Compound & Symmetry & Case & Theory & Result \\
\hline
YAP (YAlO$_3$) & - & ion: H, by: interstitial, directions: 1 & a learned potential (on structures that it relaxed and DFT didn't) & E$_m$ (H_i, lowest-barrier path, MLIP) 0.56 eV \\
Cd1 Cu2 S2 Se2 Sn1 & C2 & - & HSE06 hybrid DFT & formation enthalpy -0.52 eV atom⁻¹ \\